DFT results

Pd8Al (I4/mmm) by PBEsol => single-crystal elastic constant C33 239.2 GPa, single-crystal elastic constant C44 88.57 GPa, isotropic Poisson ratio (VRH) 0.370, longitudinal wave speed c$_{L}$ in a polycrystal 4.946 km s⁻¹, shear sound speed (polycrystalline) 2.244 km s⁻¹, Debye characteristic temperature from elastic data 309.6 K
trigonal Sc$_{4}$Al$_{2}$CN (P$\bar{3}$m1) by PBEsol => single-crystal elastic constant C33 210.1 GPa, single-crystal elastic constant C44 61.45 GPa, isotropic Poisson ratio (VRH) 0.229, longitudinal wave speed c$_{L}$ in a polycrystal 7.636 km s⁻¹, shear sound speed (polycrystalline) 4.527 km s⁻¹, Debye characteristic temperature from elastic data 586.8 K
tetragonal BaInN (P4/nmm) by HSE06 => single-crystal elastic constant C33 133.7 GPa, single-crystal elastic constant C44 24.52 GPa, isotropic Poisson ratio (VRH) 0.288, longitudinal wave speed c$_{L}$ in a polycrystal 3.706 km s⁻¹, shear sound speed (polycrystalline) 2.022 km s⁻¹, Debye characteristic temperature from elastic data 233.0 K
tetragonal MgAl$_{2}$GeN$_{4}$ (I$\bar{4}$) by PBEsol => single-crystal elastic constant C33 257.4 GPa, single-crystal elastic constant C44 150.1 GPa, isotropic Poisson ratio (VRH) 0.264, longitudinal wave speed c$_{L}$ in a polycrystal 9.021 km s⁻¹, shear sound speed (polycrystalline) 5.109 km s⁻¹, Debye characteristic temperature from elastic data 759.1 K
tetragonal Cs$_{2}$NaAuO (P4/mmm) by PBEsol => single-crystal elastic constant C33 50.82 GPa, single-crystal elastic constant C44 9.44 GPa, isotropic Poisson ratio (VRH) 0.265, longitudinal wave speed c$_{L}$ in a polycrystal 2.522 km s⁻¹, shear sound speed (polycrystalline) 1.427 km s⁻¹, Debye characteristic temperature from elastic data 150.9 K
tetragonal B$_{3}$N$_{2}$P (I$\bar{4}$m2) by PBEsol => single-crystal elastic constant C33 567.7 GPa, single-crystal elastic constant C44 293.6 GPa, isotropic Poisson ratio (VRH) 0.148, empirically predicted hardness H$_{V}$ 38.22 GPa, longitudinal wave speed c$_{L}$ in a polycrystal 13.56 km s⁻¹, shear sound speed (polycrystalline) 8.720 km s⁻¹
tetragonal Y$_{2}$ZrN$_{3}$ (I4/mmm) by r2SCAN => single-crystal elastic constant C33 402.4 GPa, single-crystal elastic constant C44 139.1 GPa, isotropic Poisson ratio (VRH) 0.201, longitudinal wave speed c$_{L}$ in a polycrystal 7.828 km s⁻¹, shear sound speed (polycrystalline) 4.786 km s⁻¹, Debye characteristic temperature from elastic data 658.1 K
hexagonal Ni$_{3}$CuSi$_{2}$ (P6/mmm) by PBEsol => single-crystal elastic constant C33 356.0 GPa, single-crystal elastic constant C44 79.69 GPa, Drude plasma energy ħω_p averaged over directions 5.226 eV, intraband plasma frequency ω$_{p}$ (E ∥ ab) 3.846 eV, free-carrier plasma energy in the c direction 7.234 eV, direction-averaged ρλ 11.31 10⁻¹⁶ Ω m²